crystal & symmetry & system & functional & remark & result \\
\hline
Ge–Si bond cleavage in Ge(SiH$_3$)$_3$-SiH$_3$ (SiGe cluster model) by HF$_2$⁻ and NH$_4$⁺ in aqueous solution & - & 3 further explicit waters, etchant at 1 mol/L, its parts already together, direct path with no adduct & r2SCAN-D4/SMD//B3LYP-D4 & this method missed its lab check & relative Gibbs energy of the pre-reactive complex (25 °C, separated reactants as zero) 29.5 kJ mol⁻¹; Gibbs energy of the transition state relative to the separated reactants (Ge-F forms, Si-F forms, Ge-Si breaks and H transfer, 25 °C) 182.4 kJ/mol; G(product complex) − G(separated reactants) at 25 °C 46.2 kJ mol⁻¹ \\
interstitial H in the SiO$_2$/Si(110) interface region & - & 3.0 Å into the amorphous SiO2 from interface 2, bonded to 1 O at charge +1, bonded to 1 Si at charge -1 & r2SCAN & one site in one model; its rebonding leaves an atom further out short of a bond; the H stays a proton, with its electrons on the stack's own atoms; its depth differs with its charge; the same calculation in HSE06 missed its lab check & U_eff = E(q+1) + E(q−1) − 2E(q) at q = 0 -0.23 eV \\
gas-phase insertion SiH(N(CH3)2)3 + SiCl2 → CH3N(CH3)Si(N(CH3)2)(SiHCl2)N(CH3)CH3 & - & - & PBE0-D3(BJ)//ωB97X-D3(BJ) & the same calculation in ωB97M-V missed its lab check on activation energies & H(TS) − H(separated reactants) at 298 K on the singlet (S = 0) surface 8.5 kJ mol⁻¹ \\
zinc-blende GaP & F-43m & Mg on Ga's site next to Mg on Ga's site, charge -1, spin 1/2, about C2v symmetry, nucleus: Ga with 4 P at 2.33 to 2.37 Å, 4.47 Å from the atom with the most spin, mean of 4 alike & r2SCAN on HSE06 geometries & probably depends on the cell's size; the isotropic part lacks core polarization; in a test radical the isotropic part was over 25% off the all-electron value & Fermi contact term for ⁶⁹Ga -17.1 MHz; anisotropic part (A∥ − a$_{iso}$)/2 of the ⁶⁹Ga hyperfine interaction -0.69 MHz \\
Wulff shape of non-polar orthorhombic (Pbcn) ZrO2 & - & with water at a chemical potential of -1.5 eV from a free molecule's energy at 0 K, built from the faces (001), (010), (011), (100), (101), (110), (111) & r2SCAN+rVV10 & not checked against measurements; the Pbcn crystal isn't quite a minimum & area share of the (110) faces 27 %; area share of the (010) faces 4 %; area share of the (011) faces 1 % \\
Sb_i in amorphous Ta$_{75}$Si$_{25}$ & - & relaxed from the largest voids, mean over sites & RPBE on r2SCAN geometries & the same calculation in r2SCAN missed its lab check; a learned potential made the glass; other atoms move most in some hops; single hops understate the barrier to diffusion & lowest hopping barrier (single jump) 1.35 eV; saddle-point energy of the lowest-barrier hop relative to bulk Sb 3.39 eV \\
gaseous NbMe & - & name: methylniobium & binary-encounter-Bethe (BEB) theory on G0W0 levels//ωB97X-D3(BJ) & not checked against measurements & k$_{iz}$ (Maxwellian, T$_e$ = 2 eV) 2e-15 m³/s; k$_{iz}$ (Maxwellian, T$_e$ = 3 eV) 8.9e-15 m³/s; k$_{iz}$ (Maxwellian, T$_e$ = 5 eV) 3.5e-14 m³/s; k$_{iz}$ (Maxwellian, T$_e$ = 10 eV) 1.2e-13 m³/s \\
homogeneous gas-phase protolytic reaction between WH$_2$(O)F$_2$ and H$_2$ producing WH$_3$(O)F and HF & - & - & ωB97M-V//ωB97X-D3(BJ) (ωB97X-V for some structures) & this method missed its lab check on activation energies & H(TS) − H(separated reactants) at 298 K on the singlet (S = 0) surface 112.0 kJ mol⁻¹ \\
fluorinated (001) surface of monoclinic HfO$_2$ with a bridging F coverage of 7.6 nm⁻² & - & C atom (bonded to 3 H and Si; one of 3 alike) of intact adsorbed SiMe3(NMe2), coverage 0.95 per nm² & PBEsol ΔSCF on r2SCAN+rVV10 geometries & not checked against measurements; one of several forms of this termination; the surface is metastable, as it has a lower form & C 1s core-level shift relative to C bonded to 3 H and one Si in gas-phase SiMe3(NMe2) -0.09 eV \\
cubic Ru & Fm-3m & (311)-oriented surface, 16.0 Å slab, relaxed in the 1×1 cell, cut between atomic planes 1.14 Å apart, for the Ru atom 0.99 Å below the outermost atom & r2SCAN & r2SCAN probably overstates the clean faces' magnetism & vertical shift from the bulk lattice site (positive towards the vacuum) 0.00 Å; in-plane displacement from the bulk position 0.03 Å; partial charge from Bader analysis -0.01 e; nearest-neighbor Ru-Ru distance 2.574 Å \\
Cl-terminated Si(001)-(2×1) except at the reaction site & - & reaction BH3(g) → BH2* + H* (dissociative adsorption) at the two atoms of one dimer (bare Si and bare Si), 2.36 nm² cell & rev-vdW-DF2//r2SCAN+rVV10 & r2SCAN+rVV10 missed its lab check on barriers; a higher saddle may lie on the way; the saddle covers only a later part of the step; the saddle covers only part of the step & energy barrier of the reverse step 0.07 eV \\
a-SiO$_2$ with 4.1 surface OH sites per nm² & - & band of the Si-O stretch of OH bonded to Si (the lower in wavenumber of 2 such; one mode per cell) at the reacting site after the step O-H* + Hf(NEtMe)4 → O-Hf(NEtMe)3* + HNEtMe, 1.5 nm² cell & rev-vdW-DF2 & such values missed their lab check in r2SCAN+rVV10; one small patch, and a learned potential made the glass; the product may have lower forms & ν̃_harm 902 cm^-1 \\
amorphous InGaZnO$_4$ generated with a cooling rate of 270 K/ps & - & In atom (bonded to 5 O; 2.72 Å from the defect) at interstitial H (charge +1; as a hydroxyl; nearest metals Zn at 2.6 Å, In at 2.6 Å, In at 2.7 Å, Zn at 2.9 Å and Ga at 3.2 Å) & HSE06 on r2SCAN geometries & such values missed their lab check, which had only other elements; a learned potential made the glass; includes a lasting rearrangement of the glass & nuclear quadrupole interaction constant C_Q(¹¹⁵In) 221 MHz \\
the reaction Ir(EtCp)(cod)* → Ir(cyclo[CCH2CH2CHCHCH2CH2CH])(EtCp)* + H* on Ir(211) precovered with 7.7 NH per nm² & - & 1.82 nm² cell, cod: 1,5-cyclooctadiene & r2SCAN+rVV10//rev-vdW-DF2 & the same calculation in rev-vdW-DF2 missed its lab check on clean surfaces' barriers; the clean surface was searched harder than the layer; it binds differently on the clean surface & ΔE$_{TS}$ relative to the clean surface (gas-phase reference for both) 4.40 eV \\
rhombohedral Bi$_2$Te$_3$ & - & bismuth-site scandium ($\mathrm{Sc_{Bi}}$) & r2SCAN+rVV10 & - & Bader charge on Sc for defect charge state q = 0 1.70 e \\
SiH$_4$* → SiH$_3$* + H* on Si-terminated RhSi(011) (MnP type, b < a < c) with 8.8 Cl nm⁻² preadsorbed & - & 1.58 nm² cell & harmonic transition-state theory on r2SCAN+rVV10//rev-vdW-DF2 & the same calculation in rev-vdW-DF2 missed its lab check on clean surfaces' barriers; any barrier to entering the layer is left out; the saddle is mainly another motion than the bond's breaking & log10 of the reactive sticking coefficient at 300 °C, neglecting site blocking by the layer -4.2 \\